Computed values

Compound & Symmetry & System & Theory & Remark & Result \\
\hline
Ca$_3$FeN$_3$ & P6$_3$/m & - & r2SCAN & - & lattice parameter along the a axis 7.167 angstrom; c-axis lattice parameter 4.962 angstrom \\
SrCaAuAsO$_6$ & Cm & - & LAK & doubtful: it includes the strain energy of another functional's geometry & E$_{form}$ -1.96 eV per atom \\
Sc$_3$AgAl$_3$Ge$_2$ & P$\bar{6}$2m & (10$\bar{1}$0)-oriented surface, slab thickness = 5.8 Å & vdW-DF3-opt2 & doubtful: it includes the strain energy of another functional's geometry & surface energy γ 1.35 J/m^2 \\
Co2Ag & P-3m1 & - & MACE-MPA-0 (machine-learned potential) & without LO-TO splitting & ω$_{max}$(Γ) 229 1/cm \\
Hf6CN5 & Cmmm & (010) surface, 20.4 Å film & r2SCAN & - & density of states N(E) averaged over approximately E$_F$ ± 0.2 eV 0.249 states/eV per atom \\
GaAl5As3Sb3 & Pm & neutral Sb vacancy (site 3 of 3), 24-atom cell & r2SCAN & - & average displacement of first-nearest-neighbor atoms away from the defect site -0.223 angstrom; maximum host-atom displacement Δr$_{max}$ 0.676 angstrom \\
SrSiV$_2$O$_8$ & P$\bar{3}$ & (10$\bar{1}$0)-oriented surface, slab thickness = 4.6 Å & HISS & - & theoretical direct band gap 4.499 eV \\
Sc4Ru3Si & - & (110) film, about 9 Å thick (on the ordered crystal's own axes), with Os for the outermost Ru & HSE03 & - & density of states N(E) averaged over approximately E$_F$ ± 0.2 eV 0.639 states/eV per atom \\
ThNAt & P4/nmm & two-dimensional structure, layer count 2 & optB86b-vdW & - & VBM depth below vacuum 5.71 eV \\
AgCl$_4$ & C2/m & - & rev-vdW-DF2 & - & reflectivity at 589 nm 7.908 %; refractive index at 589 nm 1.459; imaginary refractive index (589 nm) 0.539; refractive index at 193 nm 2.259; imaginary refractive index (193 nm) 0.294 \\
MgRuNiAl & F$\bar{4}$3m & (110)-oriented surface, slab thickness = 16.8 Å & HSE12 & doubtful & density of states N(E) averaged over approximately E$_F$ ± 0.2 eV 0.312 states/eV per atom \\
Cu3SbSe4 & I-42m & - & PBEsol+SOC & - & density of states N(E) averaged over approximately E$_F$ ± 0.4 eV 0.369 states/eV per atom \\